Computed values

monoclinic Sn$_{3}$P$_{4}$ [P2$_{1}$/c, monoclinic], element: Sn by r²SCAN, initial state alone => mean initial-state estimate of the Sn 3d5/2 binding energy 484.93 eV, range of the initial-state estimates of Sn 3d5/2 over the sites 0.30 eV